First-principles data

Q: What does optB86b-vdW give for Ta6VCr2Co3 (space group Immm) (remark: doubtful: it includes the strain energy of another functional's geometry)?
A: The ΔH_mix relative to Ta2CrCo (Fm-3m) and Ta2VCo (Fm-3m) is -0.906 meV/atom.